Simulation summary

- P penetration into Rh(100), 1.7 P/nm², surface → subsurface (2.15–4.3 Å), most stable sites: RPBE + harmonic transition-state theory on rescaled rev-vdW-DF2 geometries and vibrations (remark: not checked against measurements; the saddle leads to a state with a displaced host atom) log10 k (k in s⁻¹) at 200 °C -20.4, log10 k (k in s⁻¹) at 300 °C -14.7, log10 k (k in s⁻¹) at 400 °C -10.6
- P penetration into Nb(110), 1.6 P/nm², surface → subsurface (2.15–4.3 Å), most stable sites: BEEF-vdW + harmonic transition-state theory on rescaled rev-vdW-DF2 geometries and vibrations (remark: not checked against measurements) log10 k (k in s⁻¹) at 200 °C -25.1, log10 k (k in s⁻¹) at 300 °C -18.6, log10 k (k in s⁻¹) at 400 °C -14.0
- inward diffusion of H at the Mo(111) surface, 1.9 H atoms/nm², from its most stable site up to 2.15 Å deep to that 2.15 to 4.3 Å deep, no tunneling: rev-vdW-DF2 + harmonic transition-state theory (remark: this method missed its lab check) log10 k (k in s⁻¹) at 200 °C 10.7, log10 k (k in s⁻¹) at 300 °C 11.2, log10 k (k in s⁻¹) at 400 °C 11.5
- amorphous HfSiO4, reaction Si-O + CH3OH → Si-OCH3 + H-O of one molecule with one Si-O bond, at one 1.59 Å bond picked for a low product, with the attacked Si bonded to 4 O, and the leaving O to 1 Si and 1 Hf at an angle of 103° to the bond: transition-state theory on r2SCAN+rVV10 (remark: not checked against measurements; a learned potential made the glass; other bonds change too; may be several orders of magnitude too high; the search is unsure in glasses with a metal; includes the molecule's move from another atom, where it may react more easily; leaves out any barrier to the bond's final parting; no tunnelling or back reaction) log10 of the rate constant in s⁻¹ from the pre-reaction complex at 25 °C 5.8
- amorphous InGaZnO4, reaction Ga-O + CH3OH → Ga-OCH3 + H-O of one molecule with one Ga-O bond, at one 1.91 Å bond picked for a low transition state, with the attacked Ga bonded to 5 O, and the leaving O to 2 Ga and 1 In at angles of 104° and 105° to the bond: transition-state theory on r2SCAN+rVV10 (remark: not checked against measurements; a learned potential made the glass; other bonds change too; the search is unsure in glasses with a metal; includes the molecule's move from another atom, where it may react more easily; rough, as the saddle's unstable mode wasn't resolved; no tunnelling or back reaction) log10 of the rate constant in s⁻¹ from the pre-reaction complex at 400 °C 11.7, log10 of the rate constant in s⁻¹ from the pre-reaction complex at 900 °C 12.2
- ZnSnO3 (amorphous), reaction Zn-O + H2O → Zn-OH + H-O of one molecule with one Zn-O bond, attack at Zn in 5-fold O coordination, breaking a typical 2.06 Å bond to O, which has 2 Sn and 2 Zn nearest neighbors and bond angles of 104°, 109° and 110° with that bond: transition-state theory on r2SCAN+rVV10 (remark: not checked against measurements; a learned potential made the glass; other bonds change too; the search is unsure in glasses with a metal; the highest of 2 saddles; the H passes by way of another atom; a higher saddle may lie on the way; no tunnelling or back reaction) log10 of the rate constant in s⁻¹ from the pre-reaction complex at 400 °C 10.7, log10 of the rate constant in s⁻¹ from the pre-reaction complex at 900 °C 11.9
- migration of the O atom from a deeper site toward the Sc-terminated (010) surface of ScSi, axes c < a < b, the most weakly bound atom of an adsorbed layer of 5.2 O atoms/nm² (3 per cell), with the others left on the surface, from its most stable site up to 2.15 Å deep to that on the surface: BEEF-vdW + harmonic transition-state theory on rescaled rev-vdW-DF2 geometries and vibrations (remark: not checked against measurements) log10 k (k in s⁻¹) at 200 °C 7.0, log10 k (k in s⁻¹) at 300 °C 8.1, log10 k (k in s⁻¹) at 400 °C 8.9
- O diffusing outward at the Ru(10-11) surface, oxygen overlayer of 4.5 atoms/nm² (3 per cell), most loosely bound atom migrating from its most stable interstitial site in the top 2.15 Å to its most stable adsorption site, others left adsorbed: RPBE + harmonic transition-state theory on rescaled rev-vdW-DF2 geometries and vibrations (remark: not checked against measurements) log10 k (k in s⁻¹) at 200 °C 10.1, log10 k (k in s⁻¹) at 300 °C 10.6, log10 k (k in s⁻¹) at 400 °C 11.0
- inward fluorine diffusion at MoSi2(112) (tetragonal phase, Si-terminated), adsorbed fluorine at 9.7 atoms per nm² (8 per cell), only the most loosely bound atom below the surface, moving from its most favorable site at most 2.15 Å deep to the most favorable one between 2.15 and 4.3 Å deep: rev-vdW-DF2 + harmonic transition-state theory (remark: not checked against measurements; a whole plane shifted sideways, so it may depend on the slab's size; a lower route may have been missed) log10 k (k in s⁻¹) at 200 °C -0.3, log10 k (k in s⁻¹) at 300 °C 2.0, log10 k (k in s⁻¹) at 400 °C 3.6
- borophosphosilicate glass with three B and two P to 14 Si (modelled as Si28B6P4O75), reaction Si-O + CH3OH → Si-OCH3 + H-O of one molecule with one Si-O bond, at one 1.64 Å bond picked for a low product, with the attacked Si bonded to 4 O, and the leaving O to 1 P and 1 Si at an angle of 137° to the bond: transition-state theory on r2SCAN+rVV10 (remark: not checked against measurements; the glass is a bond-switching model; may be several orders of magnitude too high; no tunnelling or back reaction) log10 of the rate constant in s⁻¹ from the pre-reaction complex at 25 °C -9.9, log10 of the reaction rate per bond in s⁻¹ at 25 °C, in equilibrium with the gas at 1 bar -9.9
- migration of the H atom from a deeper site toward the Si-terminated (021) surface of ZrSi2, axes c < a < b, the most weakly bound atom of an adsorbed layer of 9.8 H atoms/nm² (6 per cell), with the others left on the surface, from its most stable site up to 2.58 Å deep to that on the surface, no tunneling: BEEF-vdW + harmonic transition-state theory on rescaled rev-vdW-DF2 geometries and vibrations (remark: not checked against measurements) log10 k (k in s⁻¹) at 200 °C 11.0, log10 k (k in s⁻¹) at 300 °C 11.4, log10 k (k in s⁻¹) at 400 °C 11.7
- SrTiO3 (amorphous), reaction Ti-O + H2 → Ti-H + H-O of one molecule with one Ti-O bond, at one 1.98 Å bond between the attacked Ti (bonded to 5 O) and the leaving O (bonded to 3 Ti and 1 Sr, at 96°, 107° and 156° to the bond), selected for its low transition state: transition-state theory on r2SCAN+rVV10 (remark: not checked against measurements; a learned potential made the glass; other bonds change too; may be several orders of magnitude too high; the search is unsure in glasses with a metal; reducing the cations instead may be far more favourable; includes the molecule's move from another atom, where it may react more easily; the attacked bond doesn't fully break; no tunnelling or back reaction) log10 of the rate constant in s⁻¹ from the pre-reaction complex at 25 °C 6.7
- O in-diffusion at Al/Co-terminated CoAl(110), most weakly bound O adatom at a coverage of 4.4 atoms/nm² (3 per cell), the rest remaining adsorbed, from its most stable surface site to its most stable subsurface site within 2.15 Å of the surface: rev-vdW-DF2 + harmonic transition-state theory (remark: not checked against measurements; a lower route may have been missed; the saddle leads to a state with another adatom moved) log10 k (k in s⁻¹) at 200 °C -10.2, log10 k (k in s⁻¹) at 300 °C -6.2, log10 k (k in s⁻¹) at 400 °C -3.3
- F diffusion into the Si-terminated PtSi(011) surface, b < a < c setting, 1.3 F/nm², from the most stable surface site to the most stable site within 2.37 Å of the surface: RPBE + harmonic transition-state theory on rescaled rev-vdW-DF2 geometries and vibrations (remark: not checked against measurements; the saddle leads to a state with a displaced host atom) log10 k (k in s⁻¹) at 200 °C -36.1, log10 k (k in s⁻¹) at 300 °C -27.6, log10 k (k in s⁻¹) at 400 °C -21.7
- amorphous carbon-doped silicon oxide (SiCOH) with a methyl/Si molar ratio of one third (represented by Si30C10O55H30), reaction Si-O + CH3OH → Si-OCH3 + H-O of one molecule with one Si-O bond, for a single site chosen for its low-energy product, bond length 1.63 Å, the Si under attack bound to 3 O and 1 C and the departing O to 2 Si at 151° to that bond: transition-state theory on r2SCAN+rVV10 (remark: not checked against measurements; the glass is a bond-switching model; may be several orders of magnitude too high; no tunnelling or back reaction) log10 of the rate constant in s⁻¹ from the pre-reaction complex at 25 °C -5.7, log10 of the reaction rate per bond in s⁻¹ at 25 °C, in equilibrium with the gas at 1 bar -12.2
- inward diffusion of H at the ferromagnetic Co(0001) surface, the most weakly bound atom of an adsorbed layer of 14.7 H atoms/nm² (7 per cell), with the others left on the surface, from its most stable site up to 2.15 Å deep to that 2.15 to 4.3 Å deep, no tunneling: r2SCAN+rVV10 + harmonic transition-state theory on rescaled rev-vdW-DF2 geometries and vibrations (remark: not checked against measurements) log10 k (k in s⁻¹) at 200 °C 5.6, log10 k (k in s⁻¹) at 300 °C 6.9, log10 k (k in s⁻¹) at 400 °C 7.8